When the (100) facet of As2Se2S (space group #12) is calculated with r2SCAN+rVV10, the ionisation energy is 5.4 eV.

We ran r2SCAN+rVV10 on the (010) facet of CdBeTe2 (space group #33) and found that its ionisation energy is 5.5 eV.

When the (114) facet of ordered Mg0.5Cd0.5Te0.75Se0.25 (space group #115) is calculated with r2SCAN+rVV10, the ionisation energy is 5.8 eV.

When the (01-12) facet of N3S3F3 (space group #148) is calculated with r2SCAN+rVV10, the ionisation energy is 5.4 eV.

We ran r²SCAN on the (001) facet of MgZnSnO4 (space group #91) and found that its ionisation energy is 6.3 eV.

When the (11-20) facet of ordered Mg0.8Cd0.2Te (space group #156) is calculated with r2SCAN+rVV10, the ionisation energy is 5.9 eV.

We ran r2SCAN+rVV10 on the (20-1) facet of Ba2SnTe3 (space group #15) and found that its ionisation energy is 4.4 eV.

When the (001) facet of Cs3Mg2Cl7 (space group #139) is calculated with r2SCAN+rVV10, the ionisation energy is 6.0 eV.